Simulation summary

When the reaction Al-O + HF → Al-F + H-O of one molecule with one Al-O bond in MgAl₂O₄ in non-crystalline form (for one 1.76 Å Al–O bond chosen for a low-energy transition state, attacked Al bonded to 4 O, leaving O bonded to 2 Al and 1 Mg at 109° and 151° to that bond) is calculated with transition-state theory on r²SCAN+rVV10 (remark: not checked against measurements; a learned potential made the glass; other bonds change too; the search is unsure in glasses with a metal; rough, as the saddle's unstable mode wasn't resolved; the attacked bond doesn't fully break; a higher saddle may lie on the way; no tunnelling or back reaction), the base-10 logarithm of the per-bond reaction rate in s⁻¹ under equilibrium with the gas phase (p = 1 bar, T = 400 °C) is 8.7 and the base-10 logarithm of the per-bond reaction rate in s⁻¹ under equilibrium with the gas phase (p = 1 bar, T = 900 °C) is 7.2.